First-principles data

At the PBEsol level, Co3Ni2Ru5 (Amm2, no. 38) shows a net magnetization of 0.28 μ_B/atom.
According to PBEsol, a (10-11) film of VB2 (about 8 Å thick) has an a of 2.981 Å, a cell parameter along the b axis of 7.897 Å, a mean distance to the closest neighbouring atom of 1.867 Å and an out-of-plane distance between the outermost atoms of 6.430 Å.
According to PBEsol, the (001) surface of KInS (Cmcm) (12.0 Å film) has an electron affinity (EA) of 2.82 eV.
At the r2SCAN level, AgCo (P-3m1, no. 164) shows a D(E) averaged from about 0.4 eV below to about 0.4 eV above EF of 0.662 states/eV per atom, a spin polarization near the Fermi level of -62.07 % and a largest local magnetic moment (spin contribution) of 2.019 Bohr magnetons.
At the HSE06 level, W substituting for Ti (site 3 of 3) in Ti5B6 (Cmmm) (1 in 20) (remark: doubtful: the average over energy may be far from the value at the Fermi level itself, and can even change the other way) shows a D(E) averaged from about 0.4 eV below to about 0.4 eV above EF of 0.285 states/eV per atom.
At the r2SCAN+D3(BJ) level, Hf5SSe9 (Cm) shows a directionally averaged hole effective mass (harmonic mean) of 0.565 m0.
According to rVV10, a neutral S-on-Te antisite in S3SnTeV (P3m1, no. 156) (24 atoms per supercell, pure elements as reference) has a formation energy of -0.72 eV.
At the PBEsol level, a neutral vacant Ti site (14-fold site) in NTi4 (Cmmm, no. 65) (Ti-rich case, periodic cell with 30 atoms) shows a formation energy of 3.31 eV.
At the HSE12s level, AlAsGaN (P222_1, no. 17) shows a D(E) averaged from about 0.4 eV below to about 0.4 eV above EF of 0.119 states/eV per atom.
At the HSE06 level, Hf substituting for Ti in MgScTiS4 (Imma) (1 in 4) shows a substitutional energy of -0.12 eV.
At the BLYP level, Ag (Fm-3m) (remark: doubtful) shows a D(E) averaged from about 0.4 eV below to about 0.4 eV above EF of 0.294 states/eV per atom.
At the PBEsol level, the (100) surface of RbCrI3 (C2/m) (13.6 Å film) shows a vacuum work function of 3.59 eV.